Calculated properties

When a Mg$_3$Ga(11-20) slab (P-6m2) (thickness t = 9.5 Å) is calculated with LDA (remark: doubtful: it includes the strain energy of another functional's geometry), the surface energy per unit area is 0.8 J m⁻².